Simulation summary

Calculations on Ca2SrMgSi2 (Pmc21) (1 + 1 superlattice) with PBE yield an average distance from Sr to its 4 nearest neighbors of 3.111 Å.